1. Ag4Cu (C2/c), (001) surface, 9.2 Å film: MS-PBEl N(E) within ~0.2 eV of E_F 0.309 states/eV per atom
2. LaScGa₂ (Fm-3m), (110) facet, 7.5 Å film: r2SCAN N(E) within ~0.2 eV of E_F 1.155 states/eV per atom
3. AuAg₄In (Cmmm): r2SCAN+SOC N(E) within ~0.2 eV of E_F 0.280 states/eV per atom
4. Cu₂In₂Sb (C2/m): HSE06 N(E) within ~0.2 eV of E_F 0.290 states/eV per atom
5. Y₂Sb (P4/nmm), (100) facet, 4.4 Å film: LDA (remark: doubtful) N(E) within ~0.2 eV of E_F 1.522 states/eV per atom
6. Ru₂PtAl₃, (101) thin film, about 11 Å thick ({310} on the underlying cubic axes), with Cu for the outermost Al: HSE06 N(E) within ~0.2 eV of E_F 0.391 states/eV per atom
7. NbRuP (Pnma), (001) surface, 14.3 Å film: HSE06 N(E) within ~0.2 eV of E_F 0.302 states/eV per atom
8. Hf₂Ta₃Si₄ (P2₁/c), (010) facet, 10.2 Å film: HSE06 (remark: doubtful: the average over energy may be far from the value at the Fermi level itself, and can even change the other way) N(E) within ~0.2 eV of E_F 0.313 states/eV per atom